LuNbS6 (Pm, no. 6) by PBE+D3(BJ) (remark: without LO-TO splitting) -> highest-frequency Γ mode without LO–TO splitting 550 cm-1
GdYN2 (110) surface (P4/mmm, no. 123), 4.9 Å thin film by PBEsol -> γ_surf 1.00 J/m²
LiIrAl2 (Fm-3m), neutral Ir vacancy, 32-atom cell, from the pure elements by PBEsol -> formation energy E_f 3.20 eV
SnSeS (Imma) by PBE -> volume per atom 26.3 Å³ per atom
OsRhAl2 (110) surface (Fm-3m, no. 225), 16.9 Å thin film by PBEsol -> workfunction 4.97 eV
Hf3TaSe7Te (P3m1, no. 156), neutral point defect v_Se (site 5 of 7), 36-atom supercell, referenced to the pure elements by PET-OMAD-S (machine-learned potential) (remark: doubtful: it includes the strain energy of another functional's geometry) -> formation energy E_f 3.26 eV
InS (P63/mmc), sheet, 1 layer by PBE+D3(BJ) -> energy of cleavage 0.29 J/m²
η-AuSn4 (001) surface (Ccce, no. 68), 13.3 Å thin film by MACE-MPA-0 (machine-learned potential) -> γ_surf 0.38 J/m²